Simulation summary

Compound	System	Theory	Remark	Result
non-crystalline In–Ga–Zn oxide with [In]:[Ga]:[Zn] = 1:3:6	O atom (bonded to 1 Ga and 2 Zn; 3.03 Å from the defect) at an O vacancy with one H 4.2 Å away (charge -1; as H on metal; the missing O was bonded to 1 Ga and 3 Zn; the metals nearest to the vacant site are Zn at 1.4 Å, Zn at 1.4 Å, Zn at 1.6 Å, Zn at 3.4 Å and Zn at 3.4 Å)	LAK on r2SCAN geometries	such values missed their lab check; a learned potential made the glass; metals trap two of the electrons, and in HSE06 such forms are almost never as stable as charge +1	oxygen-17 quadrupolar coupling C_Q 4.98 MHz
non-crystalline In–Ga–Zn oxide with [In]:[Ga]:[Zn] = 2:1:3	O atom (bonded to 4 Zn; 3.24 Å from the defect) at interstitial H (charge -1; as H on metal; nearest metals Zn at 1.6 Å, In at 1.9 Å, In at 3.1 Å, In at 3.3 Å and Zn at 3.5 Å)	HSE06 on r2SCAN geometries	such values missed their lab check; a learned potential made the glass; usually not the lowest form at this charge	oxygen-17 quadrupolar coupling C_Q -1.23 MHz
non-crystalline In–Ga–Zn oxide with [In]:[Ga]:[Zn] = 1:4:1	O atom (bonded to 3 Ga at 1.82 to 1.97 Å), sample 5, generated by quenching, no defect introduced	r2SCAN with semicore states	such values missed their lab check; a learned potential made the glass	oxygen-17 quadrupolar coupling C_Q 5.72 MHz
amorphous form of In2O3	O atom (bonded to 4 In; 2.90 Å from the defect) at interstitial H (charge -1; as a hydroxyl; nearest metals In at 2.5 Å, In at 2.6 Å, In at 2.8 Å, In at 2.9 Å and In at 3.0 Å)	HSE06 on r2SCAN geometries	such values missed their lab check; a learned potential made the glass; it may ionize in a larger cell; metals trap two of the electrons, and in HSE06 such forms are almost never as stable as charge +1; includes a lasting rearrangement of the glass; the sign means little, as η is near 1	oxygen-17 quadrupolar coupling C_Q -1.96 MHz
amorphous Ga-Zn-O with Ga:Zn = 1:5	O atom (neighbours Zn at 1.95 Å (which has 3 O), Zn at 1.97 Å (4 O), Zn at 2.02 Å (4 O), Zn at 2.02 Å (4 O); 2.99 Å from the defect) at an O vacancy (charge 0; the missing O was bonded to 2 Ga and 1 Zn; nearest metals Ga at 1.5 Å, Ga at 1.5 Å, Zn at 2.1 Å, Zn at 3.0 Å and Zn at 3.4 Å)	LAK on r2SCAN geometries	such values missed their lab check; a learned potential made the glass	oxygen-17 quadrupolar coupling C_Q 2.63 MHz; EFG asymmetry parameter η 0.59
amorphous In-Zn-O with In:Zn = 1:2	O atom (bonded to 2 In and 2 Zn; to 1 In and 3 Zn without the defect; 3.59 Å from the defect) at interstitial H (charge -1; as a hydroxyl; nearest metals Zn at 2.5 Å, Zn at 2.6 Å, Zn at 2.7 Å, Zn at 2.8 Å and Zn at 2.9 Å)	DFT (r2SCAN)	such values missed their lab check; a learned potential made the glass; it may ionize in a larger cell; metals trap two of the electrons, and in HSE06 such forms are almost never as stable as charge +1; includes a lasting rearrangement of the glass	oxygen-17 quadrupolar coupling C_Q 1.41 MHz; EFG asymmetry parameter η 0.21
amorphous Ga-Zn-O with Ga:Zn = 5:1	O atom (bonded to 3 Ga; 3.81 Å from the defect) at an O vacancy (charge +2; the missing O was bonded to 3 Ga; nearest metals Ga at 1.9 Å, Ga at 2.8 Å, Ga at 2.9 Å, Ga at 3.1 Å and Ga at 3.6 Å)	LAK on r2SCAN geometries	such values missed their lab check; a learned potential made the glass; includes a lasting rearrangement of the glass	oxygen-17 quadrupolar coupling C_Q 4.98 MHz
amorphous Ga-Zn oxide (Ga:Zn = 1:1)	O atom (bonded to 2 Ga and 2 Zn; 3.38 Å from the defect) at an O vacancy (charge 0; the missing O was bonded to 1 Ga and 2 Zn; nearest metals Ga at 1.5 Å, Zn at 1.8 Å, Zn at 2.1 Å, Ga at 2.8 Å and Ga at 3.3 Å)	DFT (r2SCAN)	such values missed their lab check; a learned potential made the glass	oxygen-17 quadrupolar coupling C_Q -4.17 MHz; EFG asymmetry parameter η 0.50
amorphous In-Ga oxide (In:Ga = 2:1)	O atom (bonded to 2 In and 1 Ga; 3.17 Å from the defect) at interstitial H (charge +1; as a hydroxyl; nearest metals In at 2.6 Å, In at 2.6 Å, In at 2.8 Å, Ga at 2.8 Å and Ga at 3.0 Å)	DFT (r2SCAN)	such values missed their lab check; a learned potential made the glass	oxygen-17 quadrupolar coupling C_Q 5.41 MHz; EFG asymmetry parameter η 0.89
amorphous In-Ga oxide (In:Ga = 1:1)	O atom (bonded to 1 In and 2 Ga; 3.56 Å from the defect) at an O vacancy holding two H (charge 0; as two H on metals; the missing O was bonded to 3 In and 1 Ga; nearest metals In at 1.9 Å, In at 2.1 Å, Ga at 2.4 Å, In at 2.5 Å and In at 3.9 Å)	HSE06 on r2SCAN geometries	such values missed their lab check; a learned potential made the glass	oxygen-17 quadrupolar coupling C_Q 5.14 MHz
amorphous In-Zn oxide (In:Zn = 1:5)	O atom (bonded to 2 In and 2 Zn; 3.65 Å from the defect) at an O vacancy holding two H (charge +2; as one H on metal and a hydroxyl; the missing O was bonded to 4 Zn; nearest metals Zn at 1.9 Å, Zn at 2.0 Å, Zn at 2.2 Å, Zn at 2.4 Å and Zn at 2.7 Å)	HSE06 on r2SCAN geometries	such values missed their lab check; a learned potential made the glass	oxygen-17 quadrupolar coupling C_Q 1.91 MHz
non-crystalline In–Ga–Zn oxide with [In]:[Ga]:[Zn] = 3:2:1	O atom (bonded to 2 In, 1 Ga and 1 Zn; 3.05 Å from the defect) at an O vacancy holding one H (charge +1; as H on metal; the missing O was bonded to 1 In and 2 Ga; nearest metals Ga at 1.7 Å, Ga at 2.1 Å, In at 2.5 Å, Ga at 3.0 Å and Zn at 3.6 Å)	LAK on r2SCAN geometries	such values missed their lab check; a learned potential made the glass; the sign means little, as η is near 1	oxygen-17 quadrupolar coupling C_Q -1.84 MHz
a-InGaZnO4 (cooling rate 3 K/ps)	O atom (bonded to 1 In, 1 Ga and 1 Zn at 1.82 to 2.20 Å), sample 6, generated by quenching, no defect introduced	r2SCAN with semicore states	such values missed their lab check; a learned potential made the glass	oxygen-17 quadrupolar coupling C_Q -2.67 MHz
amorphous form of Ga2O3	O atom (bonded to 3 Ga; 2.96 Å from the defect) at an O vacancy (charge 0; the missing O was bonded to 4 Ga; nearest metals Ga at 1.2 Å, Ga at 1.7 Å, Ga at 2.2 Å, Ga at 2.5 Å and Ga at 3.5 Å)	HSE06 on r2SCAN geometries	such values missed their lab check; a learned potential made the glass	oxygen-17 quadrupolar coupling C_Q 4.66 MHz
amorphous Ga-Zn oxide (Ga:Zn = 2:1)	O atom (bonded to 2 Ga and 1 Zn; 3.72 Å from the defect) at interstitial H (charge -1; as a hydroxyl; nearest metals Ga at 2.4 Å, Ga at 2.4 Å, Ga at 2.6 Å, Ga at 2.9 Å and Ga at 3.0 Å)	DFT (r2SCAN)	such values missed their lab check; a learned potential made the glass; metals trap two of the electrons; includes a lasting rearrangement of the glass	oxygen-17 quadrupolar coupling C_Q 5.77 MHz; EFG asymmetry parameter η 0.51
non-crystalline In–Ga–Zn oxide with [In]:[Ga]:[Zn] = 2:3:1	O atom (bonded to 2 Ga and 1 Zn at 1.83 to 1.91 Å), sample 6, generated by quenching, no defect introduced	r2SCAN with semicore states	such values missed their lab check; a learned potential made the glass	oxygen-17 quadrupolar coupling C_Q 5.86 MHz
amorphous In-Ga-Zn oxide (In:Ga:Zn = 1:3:2)	O atom (bonded to 1 In and 3 Ga; 3.13 Å from the defect) at interstitial H (charge +1; as a hydroxyl; nearest metals Ga at 2.4 Å, Ga at 2.5 Å, Ga at 2.5 Å, Zn at 2.6 Å and In at 3.1 Å)	HSE06 on r2SCAN geometries	such values missed their lab check; a learned potential made the glass; the sign means little, as η is near 1	oxygen-17 quadrupolar coupling C_Q -2.12 MHz
non-crystalline In–Ga–Zn oxide with [In]:[Ga]:[Zn] = 1:1:2	O atom (bonded to 1 Ga and 2 Zn at 1.82 to 1.89 Å) (the higher in coupling of 2 such), sample 7, generated by quenching, no defect introduced	LAK on r2SCAN geometries	such values missed their lab check; a learned potential made the glass	oxygen-17 quadrupolar coupling C_Q 5.22 MHz
amorphous In-Ga-Zn oxide (In:Ga:Zn = 5:1:6)	O atom (bonded to 1 In and 2 Zn; to 1 In and 3 Zn without the defect; 2.59 Å from the defect) at an O vacancy holding two H (charge 0; as one H on metal and a hydroxyl; the missing O was bonded to 2 In and 1 Ga; nearest metals Ga at 1.9 Å, In at 2.3 Å, In at 2.5 Å, Zn at 3.2 Å and Zn at 3.8 Å)	LAK on r2SCAN geometries	such values missed their lab check; a learned potential made the glass; it may ionize in a larger cell; the sign means little, as η is near 1	oxygen-17 quadrupolar coupling C_Q -3.72 MHz
non-crystalline In–Ga–Zn oxide with [In]:[Ga]:[Zn] = 2:1:2	O atom (bonded to 1 In and 2 Zn; 3.09 Å from the defect) at interstitial H (charge -1; as a hydroxyl; nearest metals Zn at 2.5 Å, In at 2.7 Å, In at 2.8 Å, In at 3.0 Å and Zn at 3.1 Å)	HSE06 on r2SCAN geometries	such values missed their lab check; a learned potential made the glass; metals trap two of the electrons, and in HSE06 such forms are almost never as stable as charge +1; includes a lasting rearrangement of the glass	oxygen-17 quadrupolar coupling C_Q 5.73 MHz
amorphous In-Ga-O with In:Ga = 1:5	O atom (bonded to 1 In and 2 Ga at 1.82 to 2.23 Å), sample 3, generated by quenching, no defect introduced	r2SCAN with semicore states	such values missed their lab check; a learned potential made the glass	oxygen-17 quadrupolar coupling C_Q -3.65 MHz
amorphous In-Ga-O with In:Ga = 1:2	O atom (bonded to 1 In and 2 Ga; 2.42 Å from the defect) at interstitial H (charge +1; as a hydroxyl; nearest metals Ga at 2.5 Å, In at 2.6 Å, Ga at 2.7 Å, Ga at 2.8 Å and In at 3.2 Å)	LAK on r2SCAN geometries	such values missed their lab check; a learned potential made the glass	oxygen-17 quadrupolar coupling C_Q 4.37 MHz
non-crystalline In–Ga–Zn oxide with [In]:[Ga]:[Zn] = 2:1:1	O atom (bonded to 3 In and 1 Zn; 3.39 Å from the defect) at an O vacancy holding two H (charge 0; as two H on metals; the missing O was bonded to 1 In, 2 Ga and 1 Zn; nearest metals Ga at 1.7 Å, Zn at 1.8 Å, In at 2.2 Å, Ga at 3.1 Å and In at 3.7 Å)	LAK on r2SCAN geometries	such values missed their lab check; a learned potential made the glass	oxygen-17 quadrupolar coupling C_Q 2.35 MHz
amorphous In-Ga-Zn oxide (In:Ga:Zn = 10:1:1)	O atom (bonded to 4 In at 2.11 to 2.46 Å), defect-free, quenched sample 7	r2SCAN with semicore states	such values missed their lab check; a learned potential made the glass	oxygen-17 quadrupolar coupling C_Q 1.73 MHz
amorphous In-Zn oxide (In:Zn = 1:3)	O atom (bonded to 4 Zn at 1.93 to 2.00 Å), defect-free, quenched sample 7	LAK on r2SCAN geometries	such values missed their lab check; a learned potential made the glass	oxygen-17 quadrupolar coupling C_Q -1.53 MHz
non-crystalline In–Ga–Zn oxide with [In]:[Ga]:[Zn] = 4:1:1	O atom (bonded to 2 In and 1 Ga; 2.70 Å from the defect) at an O vacancy with one H 2.5 Å away (charge -1; as H on metal; the missing O was bonded to 4 In; the metals nearest to the vacant site are In at 1.9 Å, In at 2.0 Å, In at 2.0 Å, In at 2.4 Å and In at 3.7 Å)	DFT (r2SCAN)	such values missed their lab check; a learned potential made the glass; the structure isn't a minimum in HSE06; it may ionize in a larger cell; metals trap two of the electrons, and in HSE06 such forms are almost never as stable as charge +1; includes a lasting rearrangement of the glass	oxygen-17 quadrupolar coupling C_Q 6.17 MHz; EFG asymmetry parameter η 0.24
non-crystalline In–Ga–Zn oxide with [In]:[Ga]:[Zn] = 4:2:3	O atom (bonded to 1 In and 2 Ga; 2.84 Å from the defect) at an O vacancy holding one H (charge -1; as H on metal; the missing O was bonded to 1 In, 1 Ga and 2 Zn; nearest metals Ga at 1.7 Å, Zn at 1.9 Å, Zn at 1.9 Å, In at 2.6 Å and Ga at 3.2 Å)	HSE06 on r2SCAN geometries	such values missed their lab check; a learned potential made the glass; metals trap two of the electrons, and in HSE06 such forms are almost never as stable as charge +1	oxygen-17 quadrupolar coupling C_Q 5.46 MHz
amorphous In-Zn-O with In:Zn = 5:1	O atom (bonded to 2 In and 1 Zn; 2.88 Å from the defect) at an O vacancy (charge 0; the missing O was bonded to 2 In and 1 Zn; nearest metals In at 1.2 Å, In at 2.1 Å, Zn at 2.2 Å, Zn at 3.1 Å and In at 3.4 Å)	LAK on r2SCAN geometries	such values missed their lab check; a learned potential made the glass; the sign means little, as η is near 1	oxygen-17 quadrupolar coupling C_Q -3.81 MHz
amorphous In-Ga oxide (In:Ga = 3:1)	O atom (bonded to 2 In and 1 Ga; 3.39 Å from the defect) at interstitial H (charge +1; as a hydroxyl; nearest metals In at 2.7 Å, In at 2.7 Å, In at 2.8 Å, Ga at 3.1 Å and In at 3.5 Å)	LAK on r2SCAN geometries	such values missed their lab check; a learned potential made the glass	oxygen-17 quadrupolar coupling C_Q 5.05 MHz
non-crystalline In–Ga–Zn oxide with [In]:[Ga]:[Zn] = 3:1:1	O atom (bonded to 3 In; 3.83 Å from the defect) at an O vacancy (charge 0; the missing O was bonded to 4 In; nearest metals In at 1.8 Å, In at 1.9 Å, In at 2.3 Å, In at 2.8 Å and Zn at 3.8 Å)	DFT (r2SCAN)	such values missed their lab check; a learned potential made the glass; the structure isn't a minimum in HSE06; includes a lasting rearrangement of the glass	oxygen-17 quadrupolar coupling C_Q 5.17 MHz; EFG asymmetry parameter η 0.59
amorphous In-Zn-O with In:Zn = 2:1	O atom (bonded to 4 In; 3.88 Å from the defect) at an O vacancy holding two H (charge 0; as two H on metals; the missing O was bonded to 3 In and 1 Zn; nearest metals In at 2.0 Å, In at 2.1 Å, In at 2.4 Å, Zn at 2.7 Å and In at 3.3 Å)	HSE06 on r2SCAN geometries	such values missed their lab check; a learned potential made the glass; the sign means little, as η is near 1	oxygen-17 quadrupolar coupling C_Q -1.32 MHz
amorphous Ga-Zn-O with Ga:Zn = 1:2	O atom (neighbours Ga at 1.84 Å (which has 4 O), Zn at 1.92 Å (4 O), Zn at 2.15 Å (4 O), Zn at 2.32 Å (4 O); 2.53 Å from the defect) at an O vacancy holding one H (charge +1; as H on metal; the missing O was bonded to 4 Zn; nearest metals Zn at 1.7 Å, Zn at 2.0 Å, Zn at 2.2 Å, Zn at 2.7 Å and Zn at 3.2 Å)	LAK on r2SCAN geometries	such values missed their lab check; a learned potential made the glass; the sign means little, as η is near 1	oxygen-17 quadrupolar coupling C_Q 2.63 MHz; EFG asymmetry parameter η 0.99